First-principles data

Compound, Case, Functional, Si-Ge distance (bond to the leaving group) [Å]
first intermediate of Si–Ge bond scission in Si(GeH3)2(OH)-GeH3 (SiGe cluster model) by aqueous OH⁻, "3 further explicit waters, etchant at 1 mol/L, associative path; at this point: adduct", B3LYP-D4/C-PCM, 2.588